DFT results

ordered Rb0.5Li0.5Br [Immm, orthorhombic] was studied in r2SCAN, where its unit-cell edge length a equals 4.303 Å, its unit-cell parameter b equals 7.526 Å and its c equals 15.58 Å.
Oxygen-site phosphorus in copper(II) oxide [P4_2/mmc, tetragonal] (P doping level: 5%) was studied in PBEsol+DMFT, where its highest long-lived on-site d-electron moment in the paramagnetic (PM) phase equals 0.815 Bohr magnetons and its largest instantaneous d-shell magnetic moment equals 0.943 Bohr magnetons.
Within HSE06, the (110) surface of ZrTi2Mn [P4/mmm] (6.4 Å film) is found to have a work function φ of 4.1 eV.
Within LDA, ordered Mg0.2Zn0.8Pt [P4/mmm, tetragonal] (remark: doubtful: it includes the strain energy of another functional's geometry) is found to have a heat of formation of -0.6 eV atom⁻¹.
La2Ru3RhGe4 [P-4m2, tetragonal] was studied in r2SCAN+SOC, where its electronic density of states near the Fermi level (within about 0.4 eV) equals 0.429 states/eV per atom.
Within vdW-DF3-opt2, Ca4PtAu(001) surface [C2/c, monoclinic] (slab thickness = 10.9 Å) is found to have a work function φ of 3.1 eV.
The (110) surface of Rb3TaSe2Po2 [Fmm2] (17.0 Å film) was studied in PBEsol, where its surface energy per unit area equals 0.2 J m⁻².
Within r2SCAN, L12 Ni3Sn [Pm-3m] is found to have an electronic density of states near the Fermi level (within about 0.4 eV) of 0.790 states/eV per atom.